Simulation summary

We ran r2SCAN+rVV10 on monoclinic Bi3TeSe3 in No. 11 and found that its bulk modulus K is 39 GPa. When the (11-20) surface of Ti2VMo2 in R-3m is calculated with DFT (r2SCAN), the vacuum work function is 4.4 eV.